Simulation summary

Crystal & Symmetry & Case & Theory & Remark & Result \\
\hline
AlN & P6$_{3}$mc, #186 & ordered alloy with gallium at a site fraction x = 1/8 on the aluminum sublattice, wurtzite phase, neutral Al$_{7}$GaN$_{8}$ cell with P3m1 symmetry, under uniaxial tensile stress in the [0001] direction & RPBE & - & Cauchy stress at 1% tensile strain 3.20 GPa; Cauchy stress at 2.5% tensile strain 8.06 GPa; Cauchy stress at 5% tensile strain 16.0 GPa; Cauchy stress at 7.5% tensile strain 23.3 GPa; Cauchy stress at 10% tensile strain 29.3 GPa; Cauchy stress at 12.5% tensile strain 33.2 GPa \\
InP & F$\bar{4}$3m, #216 & uniaxial strain ⊥ (100), zero transverse strain & GGA-PBEsol & - & Cauchy stress at 36% tensile strain 18.1 GPa; Cauchy stress at 39% tensile strain 18.1 GPa; Cauchy stress at 42% tensile strain 17.9 GPa; Cauchy stress at 45% tensile strain 17.6 GPa \\
Rh & Fm$\bar{3}$m, #225 & uniaxial tension along [100] superimposed on a constant hydrostatic pressure of 8 GPa, other stress components relaxed, stress and strain relative to the hydrostatic state & RPBE & past the first instability in r2SCAN & Cauchy stress at 27.5% tensile strain 37.9 GPa; Cauchy stress at 30% tensile strain 38.4 GPa; Cauchy stress at 32.5% tensile strain 38.6 GPa; Cauchy stress at 35% tensile strain 38.5 GPa; Cauchy stress at 37.5% tensile strain 38.1 GPa; Cauchy stress at 40% tensile strain 37.5 GPa \\
Mo & Im$\bar{3}$m, #229 & uniaxial strain ⊥ (100), zero transverse strain & r²SCAN & past the first instability in r2SCAN & Cauchy stress at 30% tensile strain 47.2 GPa; Cauchy stress at 33% tensile strain 46.4 GPa \\
Ru & P6$_{3}$/mmc, #194 & stretched along [2$\bar{1}$$\bar{1}$0], otherwise unconstrained & RPBE & - & Cauchy stress at 13.8% tensile strain 27.0 GPa; Cauchy stress at 15% tensile strain 25.5 GPa \\
C & Fd$\bar{3}$m, #227 & uniaxial tension along [111] superimposed on a constant hydrostatic pressure of 4 GPa, other stress components relaxed, stress and strain relative to the hydrostatic state & r²SCAN & - & Cauchy stress at 13.2% tensile strain 90.3 GPa; Cauchy stress at 13.8% tensile strain 89.7 GPa; Cauchy stress at 14.4% tensile strain 89.0 GPa; Cauchy stress at 15% tensile strain 82.9 GPa \\
WSi$_{2}$ & I4/mmm, #139 & C11b-type, stress-relaxed [001] tensile test, constant hydrostatic P = 4 GPa, stress and strain referenced to the unstretched crystal at P & GGA-PBEsol & - & Cauchy stress at 1% tensile strain 5.36 GPa; Cauchy stress at 2.5% tensile strain 12.4 GPa; Cauchy stress at 5% tensile strain 21.9 GPa; Cauchy stress at 7.5% tensile strain 29.2 GPa \\
MgO & Fm$\bar{3}$m, #225 & stretched along [100], otherwise unconstrained & GGA-PBEsol & - & Cauchy stress at 1% tensile strain 2.40 GPa; Cauchy stress at 2.5% tensile strain 5.47 GPa; Cauchy stress at 5% tensile strain 9.41 GPa; Cauchy stress at 7.5% tensile strain 12.2 GPa; Cauchy stress at 10% tensile strain 14.0 GPa \\
SiC & P63mc & 4H polytype, in uniaxial strain normal to (11-20), lateral lattice held & GGA-PBEsol & - & Cauchy stress at 18% tensile strain 52.1 GPa; Cauchy stress at 21% tensile strain 54.8 GPa; Cauchy stress at 24% tensile strain 56.4 GPa; Cauchy stress at 27% tensile strain 57.0 GPa; Cauchy stress at 30% tensile strain 56.7 GPa; Cauchy stress at 33% tensile strain 55.7 GPa \\
Ta & Im-3m & in tension along [111], other stresses relaxed & GGA-PBEsol & past the first instability in r2SCAN & Cauchy stress at 37.5% tensile strain 30.0 GPa; Cauchy stress at 40% tensile strain 28.6 GPa \\
W & Im$\bar{3}$m, #229 & uniaxial strain ⊥ (110), zero transverse strain & r²SCAN & - & Cauchy stress at 1.2% tensile strain 6.27 GPa; Cauchy stress at 3% tensile strain 14.8 GPa; Cauchy stress at 6% tensile strain 26.9 GPa; Cauchy stress at 9% tensile strain 36.3 GPa; Cauchy stress at 12% tensile strain 43.1 GPa; Cauchy stress at 15% tensile strain 47.7 GPa \\
Si & Fd-3m & in uniaxial strain normal to (111), lateral lattice held & GGA-PBEsol & - & Cauchy stress at 1.2% tensile strain 2.26 GPa; Cauchy stress at 3% tensile strain 5.45 GPa; Cauchy stress at 6% tensile strain 10.2 GPa; Cauchy stress at 9% tensile strain 14.1 GPa; Cauchy stress at 12% tensile strain 17.2 GPa; Cauchy stress at 15% tensile strain 19.2 GPa \\
Ir & Fm-3m & under a constant hydrostatic pressure of 8 GPa, in tension along [111], other stresses relaxed, stress and strain counted from the hydrostatic state & GGA-PBEsol & - & Cauchy stress at 1% tensile strain 7.17 GPa; Cauchy stress at 2.5% tensile strain 17.0 GPa; Cauchy stress at 5% tensile strain 30.9 GPa; Cauchy stress at 7.5% tensile strain 42.0 GPa \\
ZrO2 & P42/nmc & tetragonal structure, in tension along [001], other stresses relaxed & r²SCAN & - & Cauchy stress at 1% tensile strain 2.71 GPa; Cauchy stress at 2.5% tensile strain 6.21 GPa \\
RuAl & Pm$\bar{3}$m, #221 & uniaxial tension along [111] superimposed on a constant hydrostatic pressure of 4 GPa, other stress components relaxed, stress and strain relative to the hydrostatic state & GGA-PBEsol & past the first instability in r2SCAN & Cauchy stress at 15% tensile strain 25.9 GPa; Cauchy stress at 17.5% tensile strain 26.3 GPa; Cauchy stress at 20% tensile strain 26.0 GPa; Cauchy stress at 22.5% tensile strain 25.9 GPa; Cauchy stress at 25% tensile strain 26.1 GPa; Cauchy stress at 27.5% tensile strain 26.1 GPa \\
GaAs & F$\bar{4}$3m, #216 & ordered alloy with antimony at a site fraction x = 1/4 on the arsenic sublattice, Ga$_{4}$As$_{3}$Sb (P$\bar{4}$3m), uncharged cell, stretched in the [111] direction with all other strains free to relax & RPBE & - & Cauchy stress at 13.5% tensile strain 8.49 GPa; Cauchy stress at 15% tensile strain 8.38 GPa; Cauchy stress at 17.5% tensile strain 7.19 GPa \\
Al & Fm$\bar{3}$m, #225 & relaxed [111] tensile loading at a fixed hydrostatic pressure of −2 GPa, stress and strain measured from equilibrium at that pressure & RPBE & - & Cauchy stress at 15% tensile strain 7.00 GPa \\
Ge & Fd$\bar{3}$m, #227 & ordered alloy with silicon at a site fraction x = 1/8 on the germanium sublattice, Ge$_{7}$Si (P$\bar{4}$3m), uncharged cell, stretched in the [111] direction with all other strains free to relax & r²SCAN & - & Cauchy stress at 15% tensile strain 15.0 GPa; Cauchy stress at 17.5% tensile strain 15.4 GPa; Cauchy stress at 20% tensile strain 15.1 GPa; Cauchy stress at 22.5% tensile strain 13.8 GPa \\
CoSi$_{2}$ & Fm$\bar{3}$m, #225 & CaF2-type, under uniaxial tensile stress along [210] & GGA-PBEsol & past the first instability in r2SCAN & Cauchy stress at 12.5% tensile strain 18.1 GPa; Cauchy stress at 15% tensile strain 21.1 GPa; Cauchy stress at 17.5% tensile strain 23.5 GPa; Cauchy stress at 20% tensile strain 25.9 GPa; Cauchy stress at 22.5% tensile strain 28.2 GPa; Cauchy stress at 25% tensile strain 30.1 GPa \\
LiTaO$_{3}$ & R3c, #161 & LiNbO$_{3}$ prototype, uniaxial deformation normal to the (0001) plane, zero transverse strain & r²SCAN & past the first instability in r2SCAN & Cauchy stress at 18.8% tensile strain 29.8 GPa; Cauchy stress at 19.1% tensile strain 29.7 GPa; Cauchy stress at 19.5% tensile strain 29.9 GPa; Cauchy stress at 21% tensile strain 29.0 GPa \\
SiO$_{2}$ & P3$_{1}$21, #152 & α-quartz structure, uniaxial tension along [10$\bar{1}$1], all other stress components relaxed & r²SCAN & the indices depend on the axes' setting, which may be turned 180° about c from the usual one & Cauchy stress at 27.5% tensile strain 46.0 GPa; Cauchy stress at 30% tensile strain 49.4 GPa; Cauchy stress at 32.5% tensile strain 50.4 GPa; Cauchy stress at 35% tensile strain 50.3 GPa; Cauchy stress at 37.5% tensile strain 47.2 GPa \\
TiSi$_{2}$ & Fddd, #70 & C54 cell with b < a < c, [101] tension with full relaxation of lateral and shear stresses & r²SCAN & - & Cauchy stress at 1% tensile strain 2.20 GPa; Cauchy stress at 2.5% tensile strain 5.41 GPa; Cauchy stress at 5% tensile strain 10.5 GPa; Cauchy stress at 7.5% tensile strain 15.2 GPa; Cauchy stress at 10% tensile strain 19.1 GPa; Cauchy stress at 12.5% tensile strain 21.8 GPa \\
MoSi$_{2}$ & I4/mmm, #139 & C11b structure, uniaxial tension along [100], all other stress components relaxed & RPBE & - & Cauchy stress at 1% tensile strain 3.41 GPa; Cauchy stress at 2.5% tensile strain 8.24 GPa; Cauchy stress at 5% tensile strain 15.5 GPa; Cauchy stress at 7.5% tensile strain 21.8 GPa; Cauchy stress at 10% tensile strain 27.1 GPa; Cauchy stress at 12.5% tensile strain 31.4 GPa \\
Ga$_{2}$O$_{3}$ & C2/m, #12 & β-Ga₂O₃ prototype, setting b < c < a, β = 104°, tensile axis ∥ [100], other σ$_{ij}$ = 0 & RPBE & - & Cauchy stress at 10% tensile strain 5.47 GPa \\
Cu & Fm$\bar{3}$m, #225 & uniaxial strain ⊥ (110), zero transverse strain & RPBE & - & Cauchy stress at 1.2% tensile strain 2.24 GPa; Cauchy stress at 3% tensile strain 5.13 GPa; Cauchy stress at 6% tensile strain 8.83 GPa; Cauchy stress at 9% tensile strain 11.4 GPa; Cauchy stress at 12% tensile strain 13.2 GPa \\
NiAl & Pm$\bar{3}$m, #221 & stretched along [110], otherwise unconstrained & GGA-PBEsol & past the first instability in r2SCAN & Cauchy stress at 25% tensile strain 25.7 GPa; Cauchy stress at 27.5% tensile strain 25.4 GPa \\
RuSi & Pm$\bar{3}$m, #221 & stretched along [100], otherwise unconstrained & RPBE & past the first instability in r2SCAN & Cauchy stress at 8.8% tensile strain 25.2 GPa; Cauchy stress at 10% tensile strain 25.4 GPa; Cauchy stress at 12.5% tensile strain 24.7 GPa \\
LiNbO$_{3}$ & R3c, #161 & LiNbO$_{3}$ prototype, [0001] tensile loading, all other stresses zero & r²SCAN & past the first instability in r2SCAN & Cauchy stress at 12.5% tensile strain 21.4 GPa; Cauchy stress at 15% tensile strain 23.9 GPa; Cauchy stress at 17.5% tensile strain 25.4 GPa; Cauchy stress at 20% tensile strain 26.0 GPa; Cauchy stress at 22.5% tensile strain 25.8 GPa; Cauchy stress at 25% tensile strain 25.5 GPa \\
NiSi & Pnma, #62 & MnP-type, b < a < c, uniaxial tension along [001], all other stress components relaxed & RPBE & not well converged with the k-mesh, so an early peak may not be real & Cauchy stress at 14.4% tensile strain 13.3 GPa; Cauchy stress at 15% tensile strain 13.3 GPa; Cauchy stress at 15.6% tensile strain 13.1 GPa; Cauchy stress at 16.2% tensile strain 12.8 GPa; Cauchy stress at 17.5% tensile strain 10.3 GPa \\
TaN & P$\bar{6}$m2, #187 & WC-type, [2$\bar{1}$$\bar{1}$0] tension under a constant hydrostatic pressure of 8 GPa, other stress components relaxed, stress and strain relative to the hydrostatic state & r²SCAN & - & Cauchy stress at 15% tensile strain 61.9 GPa; Cauchy stress at 17.5% tensile strain 66.5 GPa; Cauchy stress at 20% tensile strain 69.7 GPa; Cauchy stress at 22.5% tensile strain 70.9 GPa; Cauchy stress at 25% tensile strain 70.8 GPa; Cauchy stress at 26.2% tensile strain 70.5 GPa \\
ZnO & P6$_{3}$mc, #186 & wurtzite phase, under uniaxial tensile stress in the [2$\bar{1}$$\bar{1}$0] direction & r²SCAN & - & Cauchy stress at 1% tensile strain 1.21 GPa; Cauchy stress at 2.5% tensile strain 2.93 GPa; Cauchy stress at 5% tensile strain 5.71 GPa; Cauchy stress at 7.5% tensile strain 8.42 GPa; Cauchy stress at 10% tensile strain 10.9 GPa; Cauchy stress at 12.5% tensile strain 13.2 GPa \\
NbN & Fm$\bar{3}$m, #225 & stretched along [110], otherwise unconstrained & RPBE & in r2SCAN the structure is unstable, or nearly so, even before it's strained & Cauchy stress at 1% tensile strain 2.17 GPa; Cauchy stress at 2.5% tensile strain 5.80 GPa; Cauchy stress at 5% tensile strain 10.3 GPa; Cauchy stress at 6.2% tensile strain 12.0 GPa; Cauchy stress at 6.9% tensile strain 12.3 GPa; Cauchy stress at 7.5% tensile strain 12.2 GPa \\